{"compound": "Ir5Ag2", "space_group": "#139", "method": "r2SCAN+rVV10", "density of states within about 0.2 eV of the Fermi level [states/eV per atom]": 0.736}
{"compound": "NiScO3", "space_group": "#161", "method": "hybrid DFT (HSE06)", "density of states within about 0.2 eV of the Fermi level [states/eV per atom]": 0.098, "spin polarisation near the Fermi level [%]": 100, "largest spin moment on one atom [μB]": 1.173}
{"compound": "Al2Zn2MgCa", "space_group": "#164", "method": "TM", "density of states within about 0.2 eV of the Fermi level [states/eV per atom]": 0.385}
{"compound": "manganese (Mn)", "space_group": "#223", "method": "DFT (LDA)", "density of states within about 0.2 eV of the Fermi level [states/eV per atom]": 1.741}
{"compound": "Zn3Sn2Se3Te2", "space_group": "#166", "method": "DFT-PBEsol", "density of states within about 0.2 eV of the Fermi level [states/eV per atom]": 0.203}
{"compound": "Fe3Co3Pd4", "space_group": "P3m1", "method": "HSE12s", "density of states within about 0.2 eV of the Fermi level [states/eV per atom]": 0.315, "spin polarisation near the Fermi level [%]": -31.51, "largest spin moment on one atom [μB]": 3.583}
{"compound": "CuPtSr2", "space_group": "#194", "system": "under biaxial strain of -3% in the (0001) plane", "method": "r2SCAN+SOC", "density of states within about 0.2 eV of the Fermi level [states/eV per atom]": 0.700, "energy relative to the unstrained cell [meV/atom]": 19.96, "mean in-plane stress, positive in tension [GPa]": -3.419}
{"compound": "Ni3PtZr2Si4", "space_group": "#115", "method": "DFT-PBEsol", "density of states within about 0.2 eV of the Fermi level [states/eV per atom]": 0.476, "shear modulus (Hill average) [GPa]": 74.93, "Young's modulus (Hill average) [GPa]": 198.9, "elastic constant C11 [GPa]": 281.2, "elastic constant C12 [GPa]": 117.0, "elastic constant C13 [GPa]": 164.3}
{"compound": "FeIn4", "space_group": "Im-3m", "method": "DFT-PBEsol", "density of states within about 0.2 eV of the Fermi level [states/eV per atom]": 0.900}
{"compound": "ZnCo3Ca2", "space_group": "#166", "method": "MS0", "density of states within about 0.2 eV of the Fermi level [states/eV per atom]": 0.502, "spin polarisation near the Fermi level [%]": -20.99, "largest spin moment on one atom [μB]": 1.486}
{"compound": "MoNiMn2O6", "space_group": "#146", "method": "optB88-vdW", "remark": "doubtful", "density of states within about 0.2 eV of the Fermi level [states/eV per atom]": 0.517, "spin polarisation near the Fermi level [%]": -47.51, "largest spin moment on one atom [μB]": 3.857}
{"compound": "Al2GaZr", "space_group": "#123", "method": "DFT-PBEsol", "density of states within about 0.2 eV of the Fermi level [states/eV per atom]": 0.467, "mean Fermi velocity [10⁵ m/s]": 6.802, "shear modulus (Hill average) [GPa]": 57.80, "Young's modulus (Hill average) [GPa]": 146.8, "elastic constant C11 [GPa]": 177.4, "elastic constant C12 [GPa]": 84.42}
{"compound": "Zr2ReS2Se4", "space_group": "#156", "method": "r2SCAN+rVV10", "density of states within about 0.2 eV of the Fermi level [states/eV per atom]": 0.324}
{"compound": "Sc2Ti6N", "space_group": "Fm-3m", "system": "-1.5% uniaxial strain along [001]", "method": "optB86b-vdW", "density of states within about 0.2 eV of the Fermi level [states/eV per atom]": 1.277}
{"compound": "RuIr", "space_group": "#164", "method": "DFT-PBEsol", "density of states within about 0.2 eV of the Fermi level [states/eV per atom]": 0.957, "shear modulus (Hill average) [GPa]": 174.6, "Young's modulus (Hill average) [GPa]": 452.3, "elastic constant C11 [GPa]": 653.8, "elastic constant C12 [GPa]": 220.2, "elastic constant C13 [GPa]": 216.1}
{"compound": "AlAgMg2", "space_group": "#194", "system": "keeping the Mg2CuAl lattice", "method": "hybrid DFT (HSE06)", "density of states within about 0.2 eV of the Fermi level [states/eV per atom]": 0.210}